Calculated properties

When the reaction Ir(EtCp)(chd)* → Ir(cyclo[C(CH2CH2)CHCHCHCH])(chd)* + H* on Ir(100) (chd: 1,3-cyclohexadiene) is calculated with harmonic transition-state theory on RPBE//rev-vdW-DF2 (remark: an adsorbate's ring lies on the surface, and has nearly left its metal), the log10 of the reverse rate constant in s⁻¹ at 300 °C, per site at unit coverages is -15.9. We ran harmonic transition-state theory on RPBE//rev-vdW-DF2 on SiCl3I* → SiCl2I* + Cl* on Co/Si-terminated CoSi2(110) (remark: a lower path, on which other bonds change too, may exist) and found that its log10 of the reverse rate constant in s⁻¹ at 300 °C, per site at unit coverages is -4.0 and its log10 of the reactive sticking coefficient at 300 °C is -14.7. When the reaction MoCp(NO)* → Mo(Cp)* + NO* on Mo(110) is calculated with harmonic transition-state theory on RPBE//rev-vdW-DF2 (remark: an adsorbate's ring lies on the surface, and has nearly left its metal; only an estimate, as no saddle converged), the log10 of the reverse rate constant in s⁻¹ at 300 °C, per site at unit coverages is 10.4. We ran harmonic transition-state theory on optB88-vdW//rev-vdW-DF2 on the reaction Rh(EtCp)(cod)* + O* → Rh(cod)* + cyclo[C(CH2CH3)CH(O)CHCHCH]* on Rh(100) (cod: 1,5-cyclooctadiene) (remark: the same calculation in rev-vdW-DF2 missed its lab check on barriers; only an estimate, as no saddle converged) and found that its log10 of the reverse rate constant in s⁻¹ at 300 °C, per site at unit coverages is -8.0. When the reaction SiH3CH3* → SiH2CH3* + H* on Si-terminated Mo3Si(110) precovered with 17.7 Si per nm² (1.35 nm² cell) is calculated with harmonic transition-state theory on r2SCAN+rVV10//rev-vdW-DF2 (remark: the same calculation in rev-vdW-DF2 missed its lab check on clean surfaces' barriers; the surface itself rearranges; the layer rearranges into a lower form than its reference; the search may have missed a lower arrangement of the layer), the log10 of the reverse rate constant in s⁻¹ at 300 °C, per site at unit coverages is -0.5. When AlH(CH3)2* → Al(CH3)2* + H* on Ni-precovered Al/Ni-terminated NiAl(110) (22.4 Ni/nm²) (0.94 nm² cell) is calculated with harmonic transition-state theory on r2SCAN+rVV10//rev-vdW-DF2 (remark: the same calculation in rev-vdW-DF2 missed its lab check on clean surfaces' barriers; may include the slab's own magnetism; an adsorbed state may be short-lived), the log10 of the reverse rate constant in s⁻¹ at 300 °C, per site at unit coverages is 9.4. We ran harmonic transition-state theory on RPBE//rev-vdW-DF2 on the reaction H2* → 2 H* on Ru(0001) precovered with 5.9 CO per nm² (1.02 nm² cell) and found that its log10 of the reverse rate constant in s⁻¹ at 300 °C, per site at unit coverages is 8.0 and its decadic logarithm of the reactive sticking coefficient at 300 °C in the absence of blocking by the layer is -1.3. We ran harmonic transition-state theory on r2SCAN+rVV10//rev-vdW-DF2 on the reaction Co(tmeda)Cl* → CoCl* + tmeda* on Co(0001) (tmeda: tetramethylethylenediamine) (remark: the same calculation in rev-vdW-DF2 missed its lab check on barriers; no saddle, and the path may rise further) and found that its log10 of the reverse rate constant in s⁻¹ at 300 °C, per site at unit coverages is 8.3. When the reaction Si3H8* → SiH3SiH2SiH2* + H* on Ni/Si-terminated NiSi(111) precovered with 0.6 iPr-dad per nm² (1.54 nm² cell, iPr-dad: 1,4-diisopropyl-1,4-diazabutadiene) is calculated with harmonic transition-state theory on rev-vdW-DF2 (remark: this method missed its lab check on clean surfaces' barriers; getting through the layer probably has a higher barrier; no saddle, as the path falls straight to the products), the log10 of the reverse rate constant in s⁻¹ at 300 °C, per site at unit coverages is 3.1 and the decadic logarithm of the reactive sticking coefficient at 300 °C in the absence of blocking by the layer is 0.0. We ran harmonic transition-state theory on RPBE//rev-vdW-DF2 on the reaction AlH2(Cp)* → AlH(Cp)* + H* on Al-terminated Ni2Al3(10-11) and found that its log10 of the reverse rate constant in s⁻¹ at 300 °C, per site at unit coverages is 8.8 and its log10 of the reactive sticking coefficient at 300 °C is 0.0. When Si3H8* → SiH3SiH2* + SiH3* on Si-terminated Mo5Si3(110) is calculated with harmonic transition-state theory on RPBE//rev-vdW-DF2 (remark: it probably has a faster way to split; only an estimate, as no saddle converged; a reactant or product has no intact minimum), the log10 of the reverse rate constant in s⁻¹ at 300 °C, per site at unit coverages is -3.9. We ran harmonic transition-state theory on optB88-vdW//rev-vdW-DF2 on the TaN(10-11) surface reaction Ta(CH3)3(NH2)Cl2* → Ta(CH3)3(NH)Cl2* + H* (ε phase, N-terminated slab) (remark: the same calculation in rev-vdW-DF2 missed its lab check on barriers) and found that its log10 of the reverse rate constant in s⁻¹ at 300 °C, per site at unit coverages is -14.5. When *Mo(NH2)Br3 + *H → *Mo(NH2)Br2 + *HBr over Mo/N-terminated β-phase Mo2N(001) is calculated with harmonic transition-state theory on r2SCAN+rVV10//rev-vdW-DF2 (remark: the same calculation in rev-vdW-DF2 missed its lab check on barriers; the path's real top is probably higher; only an estimate, as no saddle converged), the log10 of the reverse rate constant in s⁻¹ at 300 °C, per site at unit coverages is 8.4. When the reaction WCl* → W* + Cl* on Si-terminated tetragonal WSi2(112) precovered with 14.5 O per nm² (1.24 nm² cell) is calculated with harmonic transition-state theory on r2SCAN+rVV10//rev-vdW-DF2 (remark: the same calculation in rev-vdW-DF2 missed its lab check on clean surfaces' barriers; the surface itself rearranges; the layer rearranges into a higher form than its reference, and a lower one may exist; an adsorbed state may be short-lived; the layer has a lower arrangement that the search missed; the barrier may be too high, as the path starts above the reactants' lowest state; may include a further rebuilding of the surface; no saddle, and the path may rise further), the log10 of the reverse rate constant in s⁻¹ at 300 °C, per site at unit coverages is -4.6. We ran harmonic transition-state theory on rev-vdW-DF2 on decomposition of adsorbed RuH(PF3)2 to adsorbed RuH(PF3) and adsorbed PF3 on Al/Ru-terminated RuAl(110) (remark: this method missed its lab check on barriers; a ligand is bound by another atom than usual) and found that its log10 of the reverse rate constant in s⁻¹ at 300 °C, per site at unit coverages is 2.9. We ran harmonic transition-state theory on rev-vdW-DF2 on the reaction Al(N(CH3)2)I2* → Al(N(CH3)2)I* + I* on Al-terminated D023-ZrAl3(110) (remark: this method missed its lab check on barriers; no saddle was found on the path) and found that its log10 of the reverse rate constant in s⁻¹ at 300 °C, per site at unit coverages is 10.5 and its log10 of the reactive sticking coefficient at 300 °C is 0.0. When the surface reaction between WO2Cl2* and Si(CH3)3* giving WO2Cl* and SiCl(CH3)3* on tungsten (110) is calculated with harmonic transition-state theory on optB88-vdW//rev-vdW-DF2 (remark: the same calculation in rev-vdW-DF2 missed its lab check on barriers; an earlier saddle may be higher), the log10 of the reverse rate constant in s⁻¹ at 300 °C, per site at unit coverages is 4.5. We ran harmonic transition-state theory on rev-vdW-DF2 on the reaction AlH(hfac)* → AlH* + hfac* on Al/Cu-terminated θ-CuAl2(101) (hfac: hexafluoroacetylacetonate) (remark: this method missed its lab check on barriers; the surface itself rearranges; the saddle has no imaginary mode on a rigid slab) and found that its log10 of the reverse rate constant in s⁻¹ at 300 °C, per site at unit coverages is 8.6. We ran harmonic transition-state theory on RPBE//rev-vdW-DF2 on the SiH2Cl2* → SiHCl2* + H* step on a CoSi(100) slab with Co/Si termination and 1.3 iPr-amd per nm² already adsorbed (1.56 nm² cell, iPr-amd: N,N'-diisopropylacetamidinate) and found that its log10 of the reverse rate constant in s⁻¹ at 300 °C, per site at unit coverages is 8.0 and its decadic logarithm of the reactive sticking coefficient at 300 °C in the absence of blocking by the layer is -4.7. When the reaction SiH2Cl2* → SiHCl2* + H* on Si-terminated TaSi2(10-12) precovered with 3.9 N(CH3)2 per nm² (1.53 nm² cell) is calculated with harmonic transition-state theory on RPBE//rev-vdW-DF2 (remark: the layer rearranges into a higher form than its reference, and a lower one may exist; the surface itself rearranges; getting through the layer probably has a higher barrier), the log10 of the reverse rate constant in s⁻¹ at 300 °C, per site at unit coverages is 12.8. When the surface reaction SiH3Cl* → SiH3* + Cl* over PtSi(011), Si-terminated, axes b < a < c, with a preadsorbed F density of 5.1 per nm² (1.58 nm² cell) is calculated with harmonic transition-state theory on rev-vdW-DF2 (remark: this method missed its lab check on clean surfaces' barriers; the surface itself rearranges; the layer rearranges into a higher form than its reference, and a lower one may exist), the log10 of the reverse rate constant in s⁻¹ at 300 °C, per site at unit coverages is 1.7. We ran harmonic transition-state theory on RPBE//rev-vdW-DF2 on the elementary step AlH(CH3)2* ⟶ AlH(CH3)* + CH3* on Al3Ta(110) (Al termination) precovered with 3.6 N(CH3)2/nm² (1.4 nm² cell) (remark: an adsorbed state may be short-lived; the layer rearranges into a higher form than its reference, and a lower one may exist; only an estimate, as no saddle converged) and found that its log10 of the reverse rate constant in s⁻¹ at 300 °C, per site at unit coverages is 5.3. When hydrogen transfer to the surface (CHC* → C2* + H*) on Si-terminated NbSi2(10-12) with an initial Si adatom density of 11.7 nm⁻² (1.53 nm² cell) is calculated with harmonic transition-state theory on r2SCAN+rVV10//rev-vdW-DF2 (remark: the same calculation in rev-vdW-DF2 missed its lab check on clean surfaces' barriers; the surface itself rearranges; the layer rearranges into a lower form than its reference; the layer has a lower arrangement that the search missed; the barrier may be too high, as the path starts above the reactants' lowest state; a lower path, on which other bonds change too, may exist), the log10 of the reverse rate constant in s⁻¹ at 300 °C, per site at unit coverages is -1.9. When the reaction HfBr4* + SiH3* → HfBr3* + SiH3Br* on Si-terminated HfSi(210) (axes b < c < a) is calculated with harmonic transition-state theory on rev-vdW-DF2 (remark: this method missed its lab check on barriers; close to its periodic image, so may depend on the cell's size), the log10 of the reverse rate constant in s⁻¹ at 300 °C, per site at unit coverages is 2.7. When the dissociation of adsorbed BH2F into adsorbed BH2 and F on Pt(111) is calculated with harmonic transition-state theory on rev-vdW-DF2 (remark: this method missed its lab check on barriers; only an estimate, as no saddle converged; a reactant or product has no intact minimum), the log10 of the reverse rate constant in s⁻¹ at 300 °C, per site at unit coverages is 13.1. We ran harmonic transition-state theory on optB88-vdW//rev-vdW-DF2 on the surface reaction SiH2I2* → SiH2I* + I* over IrSi(011), Si-terminated, axes b < a < c, with a preadsorbed F density of 5.1 per nm² (1.57 nm² cell) (remark: the same calculation in rev-vdW-DF2 missed its lab check on clean surfaces' barriers; a bond is so stretched that an adsorbate may be little more than its pieces; an adsorbed state may be short-lived) and found that its log10 of the reverse rate constant in s⁻¹ at 300 °C, per site at unit coverages is -7.1. When the reaction TiCpNCl3* → TiCpCl3* + N* on N/Ti-terminated TiN(100) is calculated with harmonic transition-state theory on optB88-vdW//rev-vdW-DF2 (remark: the same calculation in rev-vdW-DF2 missed its lab check on barriers; an adsorbed state has a lower form, perhaps behind a barrier; no saddle was found on the path), the log10 of the reverse rate constant in s⁻¹ at 300 °C, per site at unit coverages is 10.1. We ran harmonic transition-state theory on rev-vdW-DF2 on the surface reaction MoO2Br2_ad → MoO2Br_ad + Br_ad on Si-terminated MoSi2(112) (tetragonal phase) in the presence of 12.1 coadsorbed O per nm² (1.24 nm² cell) (remark: this method missed its lab check on clean surfaces' barriers; the surface itself rearranges; the layer rearranges into a higher form than its reference, and a lower one may exist; the layer has a lower arrangement that the search missed; may include a further rebuilding of the surface) and found that its log10 of the reverse rate constant in s⁻¹ at 300 °C, per site at unit coverages is -8.2.